We ran r²SCAN on Zn at the Σ11 (332)[1-10] symmetric tilt grain boundary of fcc Cu (solute on the Cu site 3.6 Å away from the interface plane, boundary area of 1.20 nm² per solute atom) (remark: this method missed its lab check) and found that its segregation energy relative to a substitutional site in bulk Cu (negative = favorable segregation) is -0.04 eV.
When interfacial Pt in the Cu(111)/Ti-TiN(111) coincidence interface (Ti-terminated TiN) (solute in place of Cu, 1.1 Å away from the interface plane, areal density one solute per 0.66 nm², 4:3 cell matching, rotation angle 30°, TiN in-plane strains of -2.4% and -2.4%) is calculated with r²SCAN (remark: not checked against measurements; an idealized interface, with no sites tried inside the TiN), the segregation energy relative to a substitutional site in bulk Cu (negative = favorable segregation) is -0.40 eV.